Crystal; System; Theory; Remark; Base-10 logarithm of the unimolecular rate constant from the adsorbed state in s⁻¹ at 250 °C
bare tungsten(110); "reaction HfCp(NMe2)3 → C11H22HfN3* + H* (by C-H scission; HfCp(NMe2)3 = (cyclopentadienyl)tris(dimethylamido)hafnium) at a full inhibitor layer of ethanethiol (bound by EtSH → C2H5S* + ½ H2; 6.1 per nm²), 1.48 nm² cell, gas at 10 Pa"; transition-state theory on optB88-vdW//r2SCAN+rVV10; "not checked against measurements; an unconfirmed saddle; with estimated vibrations"; -19.8